Computed values

At the r²SCAN level, N on O's site in amorphous In-Zn oxide (In:Zn = 1:5) (charge +1, as N bonded to an O, with O bonded to Zn at 2.08 Å, In at 2.16 Å, Zn at 2.19 Å, and N bonded to Zn at 1.97 Å, Zn at 1.99 Å, Zn at 2.03 Å, In at 2.63 Å) (remark: a learned potential made the glass; the holes would rather be in the valence band) shows a R_O-N of 1.589 Å, a highest harmonic wavenumber of the defect with the host atoms frozen of 664 cm⁻¹, a q_Bader of that O of -0.92 e and a q_Bader of that N of -0.90 e. At the r²SCAN level, nitrogen incorporated in place of oxygen in an amorphous In-Zn-O network (In-to-Zn ratio of 5 to 1) (charge +1, as N bonded to an O, with O bonded to In at 2.06 Å, In at 2.46 Å, and N bonded to Zn at 1.93 Å, Zn at 1.96 Å, In at 2.18 Å) (remark: a learned potential made the glass; in a larger cell the conduction band may take its electrons) shows a R_O-N of 1.516 Å, a highest harmonic wavenumber of the defect with the host atoms frozen of 784 cm⁻¹, a q_Bader of that O of -0.86 e and a q_Bader of that N of -0.89 e. At the r²SCAN level, nitrogen incorporated in place of oxygen in an amorphous Ga-Zn-O network (Ga-to-Zn ratio of 1 to 2) (charge +1, as N bonded to an O, with O bonded to Zn at 1.97 Å, Zn at 2.24 Å, and N bonded to Zn at 1.91 Å, Ga at 1.93 Å, Zn at 2.01 Å) (remark: a learned potential made the glass; the holes would rather be in the valence band) shows a R_O-N of 1.534 Å, a highest harmonic wavenumber of the defect with the host atoms frozen of 740 cm⁻¹, a q_Bader of that O of -0.85 e and a q_Bader of that N of -0.92 e. At the r²SCAN level, nitrogen incorporated in place of oxygen in an amorphous In-Ga-O network (In-to-Ga ratio of 1 to 5) (charge +1, as N bonded to an O, with O bonded to Ga at 2.00 Å, In at 2.31 Å, and N bonded to Ga at 1.98 Å, Ga at 1.99 Å, Ga at 2.06 Å) (remark: a learned potential made the glass) shows a R_O-N of 1.526 Å, a highest harmonic wavenumber of the defect with the host atoms frozen of 779 cm⁻¹, a q_Bader of that O of -0.90 e and a q_Bader of that N of -0.91 e. At the r²SCAN level, nitrogen incorporated in place of oxygen in an amorphous In-Zn-O network (In-to-Zn ratio of 1 to 2) (charge +1, as N bonded to an O, with O bonded to Zn at 1.98 Å, Zn at 2.12 Å, and N bonded to Zn at 1.94 Å, Zn at 1.99 Å, Zn at 2.00 Å) (remark: a learned potential made the glass) shows a R_O-N of 1.590 Å, a highest harmonic wavenumber of the defect with the host atoms frozen of 681 cm⁻¹, a q_Bader of that O of -0.90 e and a q_Bader of that N of -0.88 e. According to r²SCAN, nitrogen incorporated in place of oxygen in an amorphous In-Zn-O network (In-to-Zn ratio of 2 to 1) (charge +1, as N bonded to an O, with O bonded to Zn at 2.01 Å, In at 2.11 Å, and N bonded to In at 2.14 Å, In at 2.15 Å, In at 2.30 Å) (remark: a learned potential made the glass) has a R_O-N of 1.491 Å, a highest harmonic wavenumber of the defect with the host atoms frozen of 806 cm⁻¹, a q_Bader of that O of -0.88 e and a q_Bader of that N of -0.83 e. According to r²SCAN, N on O's site in amorphous In-Ga-Zn oxide (In:Ga:Zn = 2:1:3) (charge +1, as N bonded to an O, with O bonded to Ga at 2.00 Å, Zn at 2.02 Å, and N bonded to Zn at 1.94 Å, Zn at 1.97 Å, In at 2.13 Å) (remark: a learned potential made the glass) has a R_O-N of 1.514 Å, a highest harmonic wavenumber of the defect with the host atoms frozen of 796 cm⁻¹, a q_Bader of that O of -0.91 e and a q_Bader of that N of -0.86 e. According to r²SCAN, a substitutional nitrogen impurity (N_O) in amorphous In-Ga-Zn-O of composition In:Ga:Zn = 4:1:1 (charge +1, as N bonded to an O, with O bonded to In at 2.25 Å, In at 2.35 Å, In at 2.57 Å, and N bonded to Ga at 1.94 Å, In at 2.22 Å, In at 2.30 Å) (remark: a learned potential made the glass) has a R_O-N of 1.531 Å, a highest harmonic wavenumber of the defect with the host atoms frozen of 737 cm⁻¹, a q_Bader of that O of -0.89 e and a q_Bader of that N of -0.90 e. According to r²SCAN, N on O's site in amorphous In-Ga-Zn oxide (In:Ga:Zn = 5:1:3) (charge +1, as N bonded to an O, with O bonded to Zn at 1.97 Å, In at 2.09 Å, In at 2.25 Å, and N bonded to In at 2.13 Å, Zn at 2.17 Å, In at 2.25 Å) (remark: a learned potential made the glass) has a R_O-N of 1.582 Å, a highest harmonic wavenumber of the defect with the host atoms frozen of 699 cm⁻¹, a q_Bader of that O of -0.95 e and a q_Bader of that N of -0.85 e. At the r²SCAN level, a substitutional nitrogen impurity (N_O) in amorphous Ga2O3 (charge +1, as N bonded to an O, with O bonded to Ga at 1.88 Å, Ga at 2.10 Å, and N bonded to Ga at 1.87 Å, Ga at 2.00 Å) (remark: a learned potential made the glass) shows a R_O-N of 1.511 Å, a highest harmonic wavenumber of the defect with the host atoms frozen of 829 cm⁻¹, a q_Bader of that O of -0.91 e and a q_Bader of that N of -0.93 e. According to r²SCAN, a substitutional nitrogen impurity (N_O) in amorphous In-Ga-Zn-O of composition In:Ga:Zn = 1:4:1 (charge +1, as N bonded to an O, with O bonded to Ga at 1.83 Å, Ga at 2.05 Å, and N bonded to Ga at 1.87 Å, Ga at 2.07 Å, In at 2.18 Å) (remark: a learned potential made the glass) has a R_O-N of 1.512 Å, a highest harmonic wavenumber of the defect with the host atoms frozen of 823 cm⁻¹, a q_Bader of that O of -0.93 e and a q_Bader of that N of -0.90 e. According to r²SCAN, N on O's site in amorphous In-Ga-Zn oxide (In:Ga:Zn = 3:1:1) (charge +1, as N bonded to an O, with O bonded to In at 2.08 Å, In at 2.19 Å, and N bonded to In at 2.17 Å, In at 2.18 Å, In at 2.23 Å) (remark: a learned potential made the glass) has a R_O-N of 1.477 Å, a highest harmonic wavenumber of the defect with the host atoms frozen of 868 cm⁻¹, a q_Bader of that O of -0.88 e and a q_Bader of that N of -0.87 e. At the r²SCAN level, nitrogen incorporated in place of oxygen in an amorphous In-Zn-O network (In-to-Zn ratio of 1 to 3) (charge +1, as N bonded to an O, with O bonded to Zn at 2.01 Å, Zn at 2.15 Å, In at 2.25 Å, and N bonded to Zn at 1.87 Å, Zn at 1.97 Å, Zn at 1.99 Å) (remark: a learned potential made the glass) shows a R_O-N of 1.538 Å, a highest harmonic wavenumber of the defect with the host atoms frozen of 741 cm⁻¹, a q_Bader of that O of -0.92 e and a q_Bader of that N of -0.86 e. At the r²SCAN level, a substitutional nitrogen impurity (N_O) in amorphous InGaZnO4 (charge +1, as N bonded to an O, with O bonded to Ga at 1.89 Å, In at 2.17 Å, and N bonded to Ga at 1.94 Å, In at 2.22 Å, In at 2.31 Å) (remark: a learned potential made the glass) shows a R_O-N of 1.557 Å, a highest harmonic wavenumber of the defect with the host atoms frozen of 765 cm⁻¹, a q_Bader of that O of -0.89 e and a q_Bader of that N of -0.87 e.